HfO₂ with the antipolar Pbca structure, +1% biaxial strain relative to the polar phase's (101) plane, lowest-energy orientation for this phase by r2SCAN (remark: not checked against measurements) -> ΔE relative to the polar Pca2_1 film -11.7 meV per formula unit